## monoclinic neodymium dititanate (P21, no. 4)
r2SCAN results
mean atoms-in-molecules (AIM) charge on Nd: 2.25 e
mean atoms-in-molecules (AIM) charge on Ti: 2.31 e
mean atoms-in-molecules (AIM) charge on O: -1.30 e

## rhombohedral Bi2ScCa (R-3m, no. 166)
r2SCAN+rVV10 results
mean atoms-in-molecules (AIM) charge on Ca: 1.39 e
mean atoms-in-molecules (AIM) charge on Sc: 1.53 e
mean atoms-in-molecules (AIM) charge on Bi: -1.46 e

## hexagonal CdCuDy (P-62m, no. 189)
r2SCAN results
mean atoms-in-molecules (AIM) charge on Dy: 1.50 e
mean atoms-in-molecules (AIM) charge on Cu: -0.95 e
mean atoms-in-molecules (AIM) charge on Cd: -0.54 e

## hexagonal GaNi2Ba (P63/mmc, no. 194)
r2SCAN results
mean atoms-in-molecules (AIM) charge on Ba: 1.15 e
mean atoms-in-molecules (AIM) charge on Ni: -0.50 e
mean atoms-in-molecules (AIM) charge on Ga: -0.14 e

## CoNb2O6 (C2/m)
r2SCAN+U results
mean atoms-in-molecules (AIM) charge on Co: 1.48 e
mean atoms-in-molecules (AIM) charge on Nb: 2.88 e
mean atoms-in-molecules (AIM) charge on O: -1.21 e

## Na2ZnPt2O6 (C2/m)
r2SCAN results
mean atoms-in-molecules (AIM) charge on Na: 0.88 e
mean atoms-in-molecules (AIM) charge on Zn: 1.32 e
mean atoms-in-molecules (AIM) charge on Pt: 1.54 e
mean atoms-in-molecules (AIM) charge on O: -1.03 e

## orthorhombic MgK2O2 (Ibam, no. 72)
r2SCAN results
mean atoms-in-molecules (AIM) charge on K: 0.80 e
mean atoms-in-molecules (AIM) charge on Mg: 1.70 e
mean atoms-in-molecules (AIM) charge on O: -1.65 e

## monoclinic Na2CrCO7S (P21/m, no. 11)
r2SCAN+U results
mean atoms-in-molecules (AIM) charge on Na: 0.91 e
mean atoms-in-molecules (AIM) charge on Cr: 1.50 e
mean atoms-in-molecules (AIM) charge on C: 2.35 e
mean atoms-in-molecules (AIM) charge on S: 4.07 e
mean atoms-in-molecules (AIM) charge on O: -1.39 e

## triclinic AlCuNi4 (P-1, no. 2)
r2SCAN results
mean atoms-in-molecules (AIM) charge on Ni: -0.45 e
mean atoms-in-molecules (AIM) charge on Cu: -0.18 e
mean atoms-in-molecules (AIM) charge on Al: 1.97 e

## hexagonal Ga2Cs3F9 (P63/mmc, no. 194)
r2SCAN results
mean atoms-in-molecules (AIM) charge on Cs: 0.94 e
mean atoms-in-molecules (AIM) charge on Ga: 2.16 e
mean atoms-in-molecules (AIM) charge on F: -0.79 e

## CeRhPbH2 (P63/mmc)
r2SCAN results
mean atoms-in-molecules (AIM) charge on Ce: 1.63 e
mean atoms-in-molecules (AIM) charge on Rh: -0.73 e
mean atoms-in-molecules (AIM) charge on Pb: -0.11 e
mean atoms-in-molecules (AIM) charge on H: -0.40 e

## hexagonal AlGaTi4C2 (P-6m2, no. 187)
r2SCAN results
mean atoms-in-molecules (AIM) charge on Ti: 1.48 e
mean atoms-in-molecules (AIM) charge on Ga: -0.95 e
mean atoms-in-molecules (AIM) charge on Al: -0.83 e
mean atoms-in-molecules (AIM) charge on C: -2.07 e

## monoclinic Pb2OI2 (C2/m, no. 12)
r2SCAN+rVV10 results
mean atoms-in-molecules (AIM) charge on Pb: 1.18 e
mean atoms-in-molecules (AIM) charge on O: -1.22 e
mean atoms-in-molecules (AIM) charge on I: -0.57 e

## triclinic GaMnIBr4 (P-1, no. 2)
r2SCAN+U+rVV10 results
mean atoms-in-molecules (AIM) charge on Mn: 1.29 e
mean atoms-in-molecules (AIM) charge on Ga: 1.40 e
mean atoms-in-molecules (AIM) charge on I: -0.57 e
mean atoms-in-molecules (AIM) charge on Br: -0.53 e

## triclinic C4H6O2S4 (P-1, no. 2)
r2SCAN+rVV10 results
mean atoms-in-molecules (AIM) charge on C: 0.34 e
mean atoms-in-molecules (AIM) charge on H: 0.08 e
mean atoms-in-molecules (AIM) charge on O: -1.18 e
mean atoms-in-molecules (AIM) charge on S: 0.12 e

## trigonal NdCeCs2S4 (P-3m1, no. 164)
r2SCAN+rVV10 results
mean atoms-in-molecules (AIM) charge on Cs: 0.78 e
mean atoms-in-molecules (AIM) charge on Ce: 1.89 e
mean atoms-in-molecules (AIM) charge on Nd: 1.97 e
mean atoms-in-molecules (AIM) charge on S: -1.36 e

## monoclinic SrSeO4 (strontium selenate) (P21/c, no. 14)
r2SCAN results
mean atoms-in-molecules (AIM) charge on Sr: 1.72 e
mean atoms-in-molecules (AIM) charge on Se: 2.98 e
mean atoms-in-molecules (AIM) charge on O: -1.17 e

## monoclinic C13H14O7 (C2/c, no. 15)
r2SCAN+rVV10 results
mean atoms-in-molecules (AIM) charge on C: 0.23 e
mean atoms-in-molecules (AIM) charge on H: 0.40 e
mean atoms-in-molecules (AIM) charge on O: -1.23 e

## rhombohedral Pb2NaRbI6 (R3, no. 146)
r2SCAN+rVV10 results
mean atoms-in-molecules (AIM) charge on Rb: 0.83 e
mean atoms-in-molecules (AIM) charge on Na: 0.87 e
mean atoms-in-molecules (AIM) charge on Pb: 1.03 e
mean atoms-in-molecules (AIM) charge on I: -0.63 e

## tetragonal Pd2NiZr (P4/mmm, no. 123)
r2SCAN results
mean atoms-in-molecules (AIM) charge on Zr: 1.74 e
mean atoms-in-molecules (AIM) charge on Ni: -0.32 e
mean atoms-in-molecules (AIM) charge on Pd: -0.71 e

## orthorhombic Ni4BaAs2 (Cmmm, no. 65)
r2SCAN results
mean atoms-in-molecules (AIM) charge on Ba: 1.30 e
mean atoms-in-molecules (AIM) charge on Ni: 0.02 e
mean atoms-in-molecules (AIM) charge on As: -0.69 e

## monoclinic Ca3PI3 (P21/m, no. 11)
r2SCAN+rVV10 results
mean atoms-in-molecules (AIM) charge on Ca: 1.48 e
mean atoms-in-molecules (AIM) charge on P: -2.06 e
mean atoms-in-molecules (AIM) charge on I: -0.79 e

## Y6BiP3S2 (C2/m)
r2SCAN results
mean atoms-in-molecules (AIM) charge on Y: 1.80 e
mean atoms-in-molecules (AIM) charge on Bi: -1.65 e
mean atoms-in-molecules (AIM) charge on P: -2.01 e
mean atoms-in-molecules (AIM) charge on S: -1.57 e

## orthorhombic CaNaRbCl4 (Imma, no. 74)
r2SCAN+rVV10 results
mean atoms-in-molecules (AIM) charge on Rb: 0.87 e
mean atoms-in-molecules (AIM) charge on Na: 0.89 e
mean atoms-in-molecules (AIM) charge on Ca: 1.60 e
mean atoms-in-molecules (AIM) charge on Cl: -0.84 e